DFT results

Formula	System	Method	Remark	Energy of the heaped or upright form less the flat-lying form [eV]
cluster of 5 Bi atoms on the bare ZrN(100) surface	not reacted with the substrate	DFT-PBEsol	the same calculation in r2SCAN+rVV10 missed its lab check; the program warned about an electronic state; the flat form isn't level	-0.12
supported Bi_2 cluster on θ-TaN(0001) terminated by a complete NH layer at the next N positions	not reacted with the substrate	RPBE	the same calculation in r2SCAN+rVV10 missed its lab check; an idealized termination	0.02
supported In_6 cluster on W(110) with a half-monolayer (2×1) adlayer of O in 3-fold hollows	not reacted with the substrate	DFT-PBEsol	the same calculation in r2SCAN+rVV10 missed its lab check; a larger cell may hold a lower, longer shape; the flat form isn't level	0.30
Fe_6 supported on β-Si3N4 (10-10) with 4.5 NH2 per nm² and 4.5 NH per nm²	not reacted with the substrate	HSE06+D3(BJ)//r2SCAN+rVV10	the same calculation in r2SCAN+rVV10 missed its lab check; the program warned about an electronic state; the flat form isn't level	-2.31
cluster of 6 Sb atoms on the bare GaAs(110) surface	not reacted with the substrate	r2SCAN+rVV10	this method missed its lab check	-0.50
Sb_6 cluster supported on a MoTe2 monolayer	not reacted with the substrate	rev-vdW-DF2	the same calculation in r2SCAN+rVV10 missed its lab check; the flat form isn't level	-1.57
Zn_4 cluster adsorbed on a freestanding MoS2 monolayer with a top-side S vacancy concentration of 1/16	not reacted with the substrate	r2SCAN+rVV10	this method missed its lab check; the flat form isn't level	-0.28
cluster of 6 In atoms on adsorbate-free Ge(100) in the p(2×2) buckled-dimer reconstruction	not reacted with the substrate	HSE06+D3(BJ)//r2SCAN+rVV10	the same calculation in r2SCAN+rVV10 missed its lab check; the flat form isn't level	0.74
Mg_4/SiO2(101) (α-cristobalite, 2.4 OSiMe3 nm⁻², 2.4 OH nm⁻²)	not reacted with the substrate	rev-vdW-DF2	the same calculation in r2SCAN+rVV10 missed its lab check; the flat form isn't level	-0.45
a 5-atom Nb cluster on Rh(111)	unreacted with the surface	RPBE	the same calculation in r2SCAN+rVV10 missed its lab check	0.89
Co_6 cluster on the clean α-MoO3(010) surface	not reacted with the substrate	rev-vdW-DF2	the same calculation in r2SCAN+rVV10 missed its lab check; an atom lies within the surface; may include a change of the surface itself; the flat form isn't level	-0.17
cluster of 6 ruthenium atoms on hydroxylated monoclinic HfO2(-111) with terminal and bridging OH densities of 2.3 and 2.3 per nm²	not reacted with the substrate	HSE06+D3(BJ)//r2SCAN+rVV10	the same calculation in r2SCAN+rVV10 missed its lab check; rests on an intact structure that is metastable against reacting with the surface; the program warned about an electronic state; the flat form may be barely stable, or a saddle; the flat form isn't level	-2.56